Computed values

Formula & Symmetry & Case & Functional & Remark & Result & lab value \\
\hline
Na4Ga3Si3O12Cl & P-43n & - & DFT-r2SCAN & signs depend on the cell's orientation & lattice-mediated part of the Pockels coefficient r41 -0.19 pm/V & - \\
FeGeSe & P21/c & - & r2SCAN + SOC & The undoped crystal's own electrons and holes change the coefficient by 10 μV/K or more up to 10²⁰ per cm³ at 600 K and up to 10²⁰ at 900 K, and the second set's often at heavier doping and lower temperature too. Those values, of which some even have their sign reversed, hang on the gap, and on giving electrons and holes the same relaxation time. r2SCAN usually makes a gap too narrow & S (undoped, third-best conducting axis, 300 K) -19 μV K⁻¹; S (undoped, third-best conducting axis, 600 K) -30 μV K⁻¹; S (undoped, third-best conducting axis, 900 K) -23 μV K⁻¹ & - \\
SrCuTeF & P4/nmm & holes & HSE06 + SOC & - & S (300 K, doping 1e+18 cm⁻³) 485 μV K⁻¹; S (300 K, doping 1e+19 cm⁻³) 288 μV K⁻¹; S (300 K, doping 1e+20 cm⁻³) 105 μV K⁻¹; S (300 K, doping 1e+21 cm⁻³) 41 μV K⁻¹ & - \\
ScAl(BO3)2 & R-3 & - & DFT-r2SCAN & - & nearest-neighbour B–O distance 1.38 Å; nearest-neighbour Al–O distance 1.92 Å; nearest-neighbour Sc–O distance 2.14 Å & - \\
WSb2O6 & P21 & - & DFT-r2SCAN & - & √⟨u²⟩ per Cartesian component for W at 0 K 0.028 Å; √⟨u²⟩ per Cartesian component for Sb at 0 K 0.037 Å; √⟨u²⟩ per Cartesian component for O at 0 K 0.059 Å & - \\
SrMo2O4(AsO4)2 & P21/c & at a temperature of 300 K & DFT-r2SCAN & - & phononic part of the thermal conductivity 1.6 W/m·K; κL (isotopically pure) 1.6 W/m·K; lattice thermal conductivity at a grain size of 100 nm 1.4 W/m·K; lattice thermal diffusivity αL 0.73 mm²/s; constant-volume heat capacity 2.13 MJ/(m³ K); anharmonic phonon line width in % of frequency (heat-capacity-weighted average) 2.6 & - \\
BaAg2GeSe3S & P1 & - & r2SCAN+rVV10 and r2SCAN & signs depend on the cell's orientation & piezoelectric charge constant (d11) -3.2 pC/N; piezoelectric charge constant (d12) 2.3 pC/N; piezoelectric charge constant (d13) -0.4 pC/N; piezoelectric charge constant (d14) -3.6 pC/N; piezoelectric charge constant (d15) 1.0 pC/N; piezoelectric charge constant (d16) 3.8 pC/N & - \\
YBiMg2O6 & R3 & - & DFT-r2SCAN & - & second-order elastic constant C11 250 GPa; second-order elastic constant C12 107 GPa; second-order elastic constant C13 75.1 GPa; second-order elastic constant C33 193 GPa; second-order elastic constant C44 78.1 GPa; second-order elastic constant C14 2.4 GPa & - \\
Ag5MgSbO6 & P-31c & at a temperature of 300 K & DFT-r2SCAN & - & a-axis phonon thermal conductivity κph 1.9 W/m·K; phonon thermal conductivity along b 1.9 W/m·K; lattice thermal conductivity along the c axis 3.1 W/m·K & - \\
K2Si4O9 & P63/m & - & DFT-HSE06 & - & ε∞ 2.57; refr. index 1.60; birefringence 0.010; sub-gap reflectivity R 0.054; electronic part of the polarisability (αel) 14.8 Å³ per formula unit & K2Si4O9 (amorphous): refractive index = 1.495 (at 589 nm) \\
ordered ZnSn0.5Si0.5N2 & I-4 & at a temperature of 600 K & DFT-r2SCAN & - & phononic part of the thermal conductivity 18 W/m·K; κL (isotopically pure) 19 W/m·K; lattice thermal conductivity at a grain size of 100 nm 8.2 W/m·K; lattice thermal diffusivity αL 5.7 mm²/s; constant-volume heat capacity 3.16 MJ/(m³ K); anharmonic phonon line width in % of frequency (heat-capacity-weighted average) 1.7 & - \\
Cs2Ni3Se4 & Fmmm & - & r2SCAN+rVV10 and r2SCAN & - & wavenumber of the most intense infrared band 85 cm-1; intensity of the strongest IR band 55.1 km/mol; infrared intensity sum 195 km/mol; highest polar longitudinal optical phonon frequency 302 cm-1 & - \\